DFT results

crystal; space group; system; method; near-Fermi-level density of states (DOS, window half-width ≈ 0.4 eV) [states/eV per atom]
AlLaLi2; Fm-3m, cubic; neutral lanthanum on the aluminum site, 32-atom cell; PBE; 0.506